r²SCAN run on As1 Ba3 Be3 H3 P2 in R3 finished: mean electron effective mass = 0.85 electron masses
r2SCAN+rVV10 run on Co1 Fe1 Ga2 in C2/m (remark: doubtful: it relaxed to a cell whose proportions differ from the given one's by over 8%) finished: volume = 12.1 Å³ per atom